Simulation summary

ordered NiSi0.25Ge0.75 (Pm, #6) (-1% uniaxial strain along [010]) was studied in DFT-PBEsol, where its lattice constant a equals 5.283 Å, its lattice constant b equals 3.399 Å, its lattice constant c equals 5.698 Å, its density equals 7.803 g/cm³, its mean distance to the nearest neighbour equals 2.309 Å and its shortest distance from Si to its first shell of neighbours equals 2.259 Å.